Q: What does r2SCAN meta-GGA give for La5Sn3O (P63/mcm)?
A: The Sn 5p orbital occupancy per atom is 2.9, the centroid of the occupied Sn 5p PDOS (E_F = 0) is -1.58 eV, the O 2p orbital occupancy per atom is 4.8 and the centroid of the occupied O 2p PDOS (E_F = 0) is -4.74 eV.

Task: estimate the r2SCAN meta-GGA result for tetragonal AgSn₄ (P4/nbm).
Answer: interband imaginary permittivity ε″ at 3 eV 13 and interband imaginary permittivity ε″ at 5 eV 2.9